Computed values

## amorphous SiO2 with 4.1 OH per nm², Si atom (in F2Si; bonded to 2 F, and to O and Si of the surface) of reacted SiF2 (inserted into a surface Si-O bond), coverage 0.69 per nm²
r2SCAN+rVV10 results
remark: one small patch, and a learned potential made the glass; the surface is metastable, as it has a lower form; other products may be lower
bond length Si-F: 1.58 Å
bond length Si-O (to the surface): 1.63 Å
bond length Si-Si (to the surface): 2.32 Å
height above the adsorbate-free surface's top heavy atom: 0.2 Å